DFT (PBEsol) predicts that NaSrBr3 (P63mc) has a maximum longitudinal piezoelectric constant e_33 of 0.18 C m⁻², a piezoelectric d coefficient for hydrostatic loading of 11.1 pC/N, a max. k_t² of 2.1 %, a lowest principal piezoelectric d coefficient (E ∥ polar axis) of 0.8 pC/N, a largest squared coupling factor of the thickness-shear mode of 0.2 % and a maximum effective transverse piezoelectric coefficient e31,f of 0.13 C m⁻². r2SCAN meta-GGA predicts that AgTe2 (Pnnm, No. 58) has an enthalpy of formation of -0.04 eV per atom. vdW-DF3-opt2 predicts that NaSnTe (P-3m1, No. 164) has a cell volume per atom of 37.5 Å^3/atom. HSE06 hybrid DFT gives Rb3AuCl2 (P63/mcm, No. 193) a calculated energy gap of 3.07 eV. HSE06 hybrid DFT predicts that ordered LiCd0.75Zn0.25P (Pmn21, No. 31) has a calculated energy gap of 1.30 eV. r2SCAN meta-GGA gives Na2SrZnSb2 (P21/m, No. 11) an enthalpy of formation of -0.73 eV per atom. r2SCAN meta-GGA gives D1a MoNi4 a density ρ of 9.70 g cm⁻³, a formation energy ΔE_cp relative to the most competing phases of 6 meV atom⁻¹, a cohesive energy of 4.89 eV per atom and a Fermi-level density of states of 1.06 per eV per atom. r2SCAN, averaged at 300 K gives Tl4Nb2O7 (P-3m1, No. 164) a direction-averaged hole mass of 0.73 m₀.